Computed values

Within HSE06 on r2SCAN geometries, a Zn atom (bonded to 5 O; 3.77 Å from the defect) at interstitial H (charge -1; as H on metal; nearest metals Zn at 1.6 Å, Zn at 1.7 Å, Zn at 2.0 Å, Zn at 2.7 Å and Zn at 3.4 Å) in amorphous gallium zinc oxide with an atomic Ga:Zn ratio of 1:2 (remark: such values missed their lab check; a learned potential made the glass; usually not the lowest form at this charge) is found to have a quadrupole coupling C_Q of ⁶⁷Zn of 7.3 MHz.
Within LAK on r2SCAN geometries, a Zn atom (bonded to 4 O; 3.90 Å from the defect) at an O vacancy holding one H (charge +1; as H on metal; the missing O was bonded to 1 Ga and 3 Zn; nearest metals Zn at 1.9 Å, Ga at 2.0 Å, Zn at 2.0 Å, Zn at 2.4 Å and Zn at 3.1 Å) in amorphous gallium zinc oxide with an atomic Ga:Zn ratio of 1:5 (remark: such values missed their lab check; a learned potential made the glass) is found to have a quadrupole coupling C_Q of ⁶⁷Zn of 21.6 MHz.
A Zn atom (bonded to 4 O; to 5 O without the defect; 2.75 Å from the defect) at an O vacancy (charge +2; the missing O was bonded to 1 Ga and 3 Zn; nearest metals Ga at 2.1 Å, Zn at 2.7 Å, Zn at 2.8 Å, Zn at 2.9 Å and Ga at 3.2 Å) in amorphous gallium zinc oxide with an atomic Ga:Zn ratio of 1:1 was studied in r2SCAN (remark: such values missed their lab check; a learned potential made the glass; includes a lasting rearrangement of the glass), where its quadrupole coupling C_Q of ⁶⁷Zn equals 15.1 MHz and its field-gradient asymmetry η equals 0.57.
Within LAK on r2SCAN geometries, a Zn atom (bonded to 3 O; to 4 O without the defect; 3.09 Å from the defect) at interstitial H (charge -1; as H on metal; nearest metals Zn at 1.6 Å, Zn at 1.9 Å, Zn at 2.1 Å, Zn at 3.0 Å and Zn at 3.1 Å) in amorphous indium zinc oxide with an atomic In:Zn ratio of 1:5 (remark: such values missed their lab check; a learned potential made the glass; usually not the lowest form at this charge) is found to have a quadrupole coupling C_Q of ⁶⁷Zn of 55.3 MHz.
A Zn atom (bonded to 5 O; to 4 O without the defect; 3.43 Å from the defect) at an O vacancy with one H 4.0 Å away (charge -1; as H on metal; the missing O was bonded to 2 Ga and 2 Zn; the metals nearest to the vacant site are Ga at 1.3 Å, Zn at 1.8 Å, Zn at 2.0 Å, Zn at 3.1 Å and Ga at 3.6 Å) in amorphous indium gallium zinc oxide with an atomic ratio of In:Ga:Zn = 1:3:6 was studied in HSE06 on r2SCAN geometries (remark: such values missed their lab check; a learned potential made the glass; metals trap two of the electrons, and in HSE06 such forms are almost never as stable as charge +1; includes a lasting rearrangement of the glass), where its quadrupole coupling C_Q of ⁶⁷Zn equals 17.8 MHz.
Within r2SCAN, a Zn atom (bonded to 4 O; 3.40 Å from the defect) at an O vacancy with one H 2.2 Å away (charge -1; as H on metal; the missing O was bonded to 1 In and 3 Zn; the metals nearest to the vacant site are Zn at 1.6 Å, In at 1.9 Å, Zn at 2.1 Å, Zn at 2.2 Å and Zn at 3.2 Å) in amorphous In-Zn oxide (In:Zn = 1:3) (remark: such values missed their lab check; a learned potential made the glass; the structure isn't a minimum in HSE06; it may ionize in a larger cell; metals trap two of the electrons, and in HSE06 such forms are almost never as stable as charge +1) is found to have a quadrupole coupling C_Q of ⁶⁷Zn of 14.5 MHz and a field-gradient asymmetry η of 0.83.
A Zn atom (bonded to 4 O at 2.03 to 2.06 Å) in amorphous indium zinc oxide with an atomic In:Zn ratio of 1:2 (defect-free, quenched sample 7) was studied in LAK on r2SCAN geometries (remark: such values missed their lab check; a learned potential made the glass), where its quadrupole coupling C_Q of ⁶⁷Zn equals 31.6 MHz.